Calculated properties

Calculations on scandium on the silicon site adjacent to scandium on the silicon site in 4H-CSi (4H polytype, charge -1, spin 1/2, on the quasi-cubic site of Si and the quasi-cubic site of Si, about C1 symmetry, nucleus: C with 4 Si at 1.87 to 1.90 Å, 2.92 Å from the atom with the most spin) with r2SCAN on HSE06 geometries yield a ∫(ρ↑ − ρ↓) dV over the atom's Voronoi cell of 0.026 electrons.

With harmonic transition-state theory on RPBE//rev-vdW-DF2, we obtain for SiH3CH3* → CH3* + SiH3* on silicon-terminated C54-TiSi2(111) with 17.6 preadsorbed Ti/nm² (cell cross-section 1.36 nm^2) (remark: the program warned about an electronic state; an adsorbed state may be short-lived; the barrier may be far too high, as the path may not begin at the reactant's lowest pose; the path may rise further; only an estimate, as no saddle converged; further bonds break past the saddle) a log10 of the backward rate constant in site⁻¹ s⁻¹ at 300 °C and unit coverages of -4.0.

With transition-state theory on rev-vdW-DF2//r2SCAN+rVV10, we obtain for the etch step (*O)2Si(OH)2 + H2O(g) → (*O)Si(OH)3 + *OH (H2O breaking the Si-O back bond, with a neighbouring group of the surface as the proton's relay; once the site has reacted with 1 H2O) on (10-10) α-quartz SiO2 bearing 7.6 vicinal OH groups per nm² (supercell cross-section 1.31 nm²) (remark: r2SCAN+rVV10 missed its lab check on barriers; a higher saddle may lie on the way) a log10 of the reaction rate per free site in s⁻¹ from the gas phase at 1 Torr and 25 °C of -13.0, a log10 of the reaction rate per free site in s⁻¹ from the gas phase at 1 Torr and 250 °C of -7.1, a log10 of the reaction rate per free site in s⁻¹ from the gas phase at 1 Torr and 600 °C of -3.8, a log10 k (k in s⁻¹, reaction from the adsorbed state, 25 °C) of -11.9, a log10 k (k in s⁻¹, reaction from the adsorbed state, 250 °C) of -1.9 and a log10 k (k in s⁻¹, reaction from the adsorbed state, 600 °C) of 3.4.

With r2SCAN with half a core hole, we obtain for an O atom (neighbours Zn at 1.87 Å (which has 4 O), Zn at 1.99 Å (4 O), Zn at 2.00 Å (4 O), Zn at 2.28 Å (5 O)) in amorphous Ga-Zn oxide (Ga:Zn = 1:1) (defect-free, quenched sample 4, 1 eV broadening, energy scale calibrated to ZnO's measured peak) (remark: not checked against measurements; a learned potential made the glass) a cross-section at the top of the only O K-edge NEXAFS peak of 1.16 Mb.

Calculations on the reaction CH3CCHC(CH2)O* → CH2C(O)CHC* + CH3* on Al-terminated Ni2Al3(10-11) with RPBE//rev-vdW-DF2 yield a transition-state energy relative to the adsorbed reactant of 1.00 eV.

Calculations on an O atom (bonded to 1 In and 2 Ga; to 1 In, 1 Ga and 1 Zn without the defect; 3.20 Å from the defect) at interstitial H (charge +1; as a hydroxyl; nearest metals Ga at 2.5 Å, In at 2.6 Å, Zn at 2.7 Å, In at 2.8 Å and Ga at 2.8 Å) in amorphous In-Ga-Zn oxide (In:Ga:Zn = 2:3:1) with DFT (r2SCAN) (remark: not checked against measurements; a learned potential made the glass; without the cell's charged background, about 0.2 eV higher per unit of positive charge; with the core hole its sign may differ) yield an initial-state O 1s core-level shift (CLS) from the mean O binding energy in the defect-free film of 0.03 eV and an initial-state O 1s core-level binding energy shift relative to the same atom in the defect-free structure of 0.28 eV.

Calculations on an N atom (in C6H18N3Zr; bonded to 2 C and Zr) of the adsorbed product of the step O-H* + Zr(NMe2)4 → O-Zr(NMe2)3* + HNMe2 on hydroxylated (001) face of anatase-phase TiO2 bearing 4.7 terminal OH groups per square nanometer (surface concentration Γ = 0.78 nm⁻²) with r2SCAN ΔSCF on r2SCAN+rVV10 geometries (remark: not checked against measurements; the real surface's full reconstruction is left out; the product may have lower forms) yield a N 1s core-level shift relative to N bonded to 2 C and Zr in gas-phase Zr(NMe2)4 of 0.17 eV, a ΔE_initial(N 1s) relative to N bonded to 2 C and Zr in Zr(NMe₂)₄(g) of 1.28 eV and a final-state contribution to the N 1s core-level shift vs. N bonded to 2 C and Zr in gas-phase Zr(NMe2)4 of -1.11 eV.

With DFT (r2SCAN), we obtain for a beryllium interstitial adjacent to indium on the gallium site in wurtzite GaN (charge +2, Cs symmetry, local vibrational mode: the 3rd highest of 5, in a phonon gap) a fraction of the mode's kinetic energy on a Ga atom 2.28 Å from the defect's Be atom (smaller fraction of 2 such atoms) of 0.03 and an angle between the c axis and the displacement of the defect Be atom of 2 degrees.

With harmonic transition-state theory on optB88-vdW//rev-vdW-DF2, we obtain for the reaction CH3CH(CH3)OH* → CH3CH(CH2)OH* + H* on Ir(111) precovered with 1.9 (EtCp) per nm² (1.61 nm² cell) (remark: the same calculation in rev-vdW-DF2 missed its lab check on clean surfaces' barriers; any barrier to entering the layer is left out; may be too fast, as any rise to the separated fragments isn't counted) a log10 of the unblocked reaction probability per gas-surface encounter at 300 °C (no blocking by the layer) of -4.9.

Calculations on gaseous Pt(OH)(hfac) (name: (hexafluoroacetylacetonato)(hydroxo)platinum) with G0W0@ωB97X-D3(BJ)//ωB97X-D3(BJ) (remark: not checked against measurements) yield a binding energy of occupied level 19, counted from the highest, with levels of like energy grouped of 18.4 eV, a binding energy of occupied level 20, counted from the highest, with levels of like energy grouped of 19.1 eV, a binding energy of occupied level 21, counted from the highest, with levels of like energy grouped of 19.4 eV, a binding energy of occupied level 22, counted from the highest, with levels of like energy grouped of 20.9 eV, a binding energy of occupied level 23, counted from the highest, with levels of like energy grouped of 21.6 eV and a binding energy of occupied level 24, counted from the highest, with levels of like energy grouped of 22.6 eV.

Calculations on a Zn atom (bonded to 4 O; 2.84 Å from the defect) at an O vacancy with one H 2.5 Å away (charge -1; as H on metal; the missing O was bonded to 1 In and 3 Zn; the metals nearest to the vacant site are Zn at 1.5 Å, Zn at 1.7 Å, In at 2.1 Å, Zn at 2.1 Å and Zn at 3.1 Å) in amorphous In-Zn-O with In:Zn = 1:3 with DFT (r2SCAN) (remark: such values missed their lab check; a learned potential made the glass; it may ionize in a larger cell; metals trap two of the electrons, and in HSE06 such forms are almost never as stable as charge +1; the sign means little, as η is near 1) yield a C_Q(⁶⁷Zn) of 17.9 MHz and an electric-field-gradient (EFG) asymmetry η of 0.93.

With DFT-PBEsol, we obtain for antipolar orthorhombic (Pbca) HfO2 co-doped with 3.12 cat.% Ba and 6.25 cat.% Nb (zero stress, one Hf29Nb2BaO64 special quasirandom structure (SQS)) (remark: not checked against measurements) an E − E_Pca2_1 of -17.4 meV per formula unit.

Calculations on a •As≡Ga2Al dangling bond with an added F, near the Al2O3/GaAs(001) interface with As termination (bottom As-terminated (001) GaAs/Al2O3 interface #2, site 1.0 Å into GaAs) with hybrid DFT (HSE06) (remark: one site in one model; the passivant also bonds to other atoms) yield a M_tot (spin) for charge state 0 of 0.00 Bohr magnetons, a minimum bond length at the F atom (F–Al bond), charge state 0 of 1.858 angstrom and an IAO partial charge on F (charge state 0) of -0.46 e.

Calculations on P21/c ZrO2 co-doped with 6.25% Al on the cation sublattice and 3.12% H on the anion sublattice (zero stress, one Zr30Al2O62H2 special quasirandom structure (SQS)) with DFT-PBEsol (remark: not checked against measurements) yield an E − E_Pca2_1 of -39.8 meV per formula unit.

Calculations on one Au adatom on the Co(0001) surface biaxially compressed by 1.5% with transition-state theory on r2SCAN+rVV10 with RPBE's prefactor (remark: not checked against measurements; only a scale, as the barrier is under 3 kT) yield a rate constant k_hop(100 °C) per path, easiest direction of 7.5e+10 s⁻¹, a rate constant k_hop(250 °C) per path, easiest direction of 1.5e+11 s⁻¹ and a rate constant k_hop(400 °C) per path, easiest direction of 2.3e+11 s⁻¹.

Calculations on a cobalt interstitial adjacent to zinc on a lattice site in Si-I (total magnetic moment 1 μB for q = 0 and 2 μB for q = -1) with hybrid DFT (HSE06) (remark: the spin is unsure) yield a total mass-weighted distortion ΔQ (0/-1) of 1.56 amu^½ Å and a peak atomic displacement for the 0/-1 charge-state pair of 0.11 angstrom.

Calculations on interstitial Rh in W2C (P-31m) with PBEsol on r2SCAN geometries (remark: not checked against measurements) yield an E_sol(Rh) vs. bulk Rh of 4.02 eV.

With DLPNO-CCSD(T)/CBS//B3LYP-D4 plus ωB97M-V/SMD solvation, we obtain for Si(CH3)(OH)2–OSiH3 + HF2⁻(aq) (Si–O cleavage, low-k SiCOH cluster model) (1 additional explicit water molecule(s), etchant 1 mol/L, associative pathway) (remark: this method missed its lab check; the change with temperature is unreliable; with so few waters the barrier may be far off) a log₁₀(k_TST/s⁻¹) per bond (80 °C, [etchant] = 1 M) of 3.0.

Calculations on the reaction H2O → OH* + H* (dissociative adsorption) on InP(110) clean surface (periodic surface cell, 1.47 nm²) with transition-state theory on HSE06-D3(BJ)//r2SCAN+rVV10 (remark: r2SCAN+rVV10 missed its lab check on barriers) yield a log10 of the reaction rate per free site in s⁻¹ from the gas at 1 Torr and 200 °C of -4.8, a log10 of the reaction rate per free site in s⁻¹ from the gas at 1 Torr and 300 °C of -3.5, a log10 of the reaction rate per free site in s⁻¹ from the gas at 1 Torr and 400 °C of -2.6, a log10 of the surface reaction rate constant in s⁻¹, starting from the adsorbed state, at 100 °C of -7.7, a log10 of the surface reaction rate constant in s⁻¹, starting from the adsorbed state, at 200 °C of -3.4 and a log10 of the surface reaction rate constant in s⁻¹, starting from the adsorbed state, at 300 °C of -0.6.

Calculations on a lithium interstitial in tetragonal BaO3Ti (P4mm) (under the most favourable growth conditions for the dopant, Δμ_Li = -0.43 eV relative to the elemental phase) with r2SCAN with HSE06 band edges + a hydrogenic model with r2SCAN's band mass (remark: the perfect host is probably unstable at 0 K; a lower state may be missing; not checked against measurements) yield a charge-state 0 formation energy (EF at the VB maximum) of 1.08 eV.

With transition-state theory with Eckart tunneling on r2SCAN-D4//ωB97X-D3(BJ), we obtain for the gas-phase ligand exchange W((CH3)3CN)2(N(CH3)2)2 + BH3 → WH((CH3)3CN)2(N(CH3)2) + BH2N(CH3)2 (remark: not checked against measurements; in ωB97M-V at 300 °C it's limited by collisions, so only an upper bound; overstated, as the saddle lies below the reactants) a base-10 logarithm of the limiting high-pressure rate constant k∞ in cm³ molecule⁻¹ s⁻¹ at 100 °C of -9.2, a base-10 logarithm of the limiting high-pressure rate constant k∞ in cm³ molecule⁻¹ s⁻¹ at 200 °C of -9.2, a base-10 logarithm of the limiting high-pressure rate constant k∞ in cm³ molecule⁻¹ s⁻¹ at 300 °C of -9.1 and a base-10 logarithm of the limiting high-pressure rate constant k∞ in cm³ molecule⁻¹ s⁻¹ at 400 °C of -9.1.

Calculations on a Hf atom (bonded to 3 N and 5 C) of intact adsorbed HfCp(NMe2)3 on pristine copper (100) substrate (surface concentration Γ = 0.99 nm⁻²) with PBEsol ΔSCF on r2SCAN+rVV10 geometries (remark: its lab check passed, but had no case like this; its calibration, in a metal, may not carry over; less sure for a transition metal in a compound) yield a Hf 4f7/2 core-level binding energy (CLBE, Fermi-level reference, aligned to one measured peak) of 16.07 eV.

With DFT (r2SCAN), we obtain for carbon on the oxygen site in rutile O2Sn (total spin moment of 1 μB in the +5 charge state and 0 μB in the +4 charge state, with a metastable structure in the +4 charge state) (remark: it has rearranged away from the named sites; one charge is never the lowest (negative U); the same atoms are lower as another defect; an unsure charge correction) a total mass-weighted distortion ΔQ (+5/+4) of 4.12 amu^½ Å and a peak atomic displacement for the +5/+4 charge-state pair of 0.23 angstrom.

With DFT (r2SCAN), we obtain for RuSi (Pm-3m) (fully relaxed (123)[11-1] shear deformation) (remark: not checked against measurements; in r2SCAN an instability sets in before the peak) an engineering shear strain at peak shear stress of 24.5 %.